DFT results

SnGe2SiO8 in P2/m, under biaxial strain of -1% in the (001) plane by MACE-MPA-0 (machine-learned potential) -> E_strain 2.154 meV per atom, avg. in-plane stress (+ = tension) -3.447 GPa
VPtSe2Te2 in P3m1, in the TaPtSe2Te2 lattice by DFT-PBE -> mean density of states in a window of roughly ±0.2 eV centred on EF 0.529 states/eV per atom, spin polarization ratio near the Fermi energy 61.39 %, maximum local spin moment 1.820 Bohr magnetons
Ge2SnTiO6 in P4/mmm by DFT-PBE -> lowest zone-center optical phonon frequency (negative if imaginary) -256.9 cm⁻¹
BiSe in P63mc by r2SCAN+D4 -> mean density of states in a window of roughly ±0.2 eV centred on EF 0.676 states/eV per atom